Compound, System, Functional, Remark, "log10 of the net rate per site in s⁻¹ at 150 °C, ignoring competing reactions", "log10 of the net rate per site in s⁻¹ at 250 °C, ignoring competing reactions", "log10 of the net rate per site in s⁻¹ at 350 °C, ignoring competing reactions"
a-Si3N4 with 4.3 NH2/nm² and 4.3 NH/nm², "reaction N-H* + HfI4 → N-HfI3* + HI at a full inhibitor layer of butanal (bound by butanal → C4H8O*; 0.9 per nm²), 10 Pa gas pressure, 1.16 nm² cell", transition-state theory on rev-vdW-DF2//r2SCAN+rVV10, not checked against measurements; its edge-sharing tetrahedra may be unusually reactive; one patch of a glass that a learned potential made; other bonds change too; the slab has a lower form; with estimated vibrations, 4.0, 3.9, 3.9